{"compound": "alpha-Al2O3", "space_group": "R-3c", "system": "C on Al's site next to interstitial H, charge +1, spin 1/2, about C1 symmetry, nucleus: Al with 6 O at 1.76 to 2.17 Å, 3.14 Å from the atom with the most spin", "method": "PBEsol on HSE06 geometries", "remark": "this charge is never the stable one", "quadrupole coupling eQVzz/h of ²⁷Al [MHz]": 7.70, "net spin on the atom (in its Voronoi cell) [electrons]": 0.009}
{"compound": "wurtzite AlN", "space_group": "P63mc", "system": "vacancy of N, charge -2, spin 1/2, about Cs symmetry, nucleus: Al with 3 N at 2.02 to 2.04 Å, with the most spin", "method": "hybrid DFT (HSE06)", "quadrupole coupling eQVzz/h of ²⁷Al [MHz]": 2.64, "field-gradient asymmetry η": 0.84, "net spin on the atom (in its Voronoi cell) [electrons]": 0.223, "net s spin on the atom (in its PAW sphere) [electrons]": 0.001, "net p spin on the atom (in its PAW sphere) [electrons]": 0.042, "net d spin on the atom (in its PAW sphere) [electrons]": 0.025}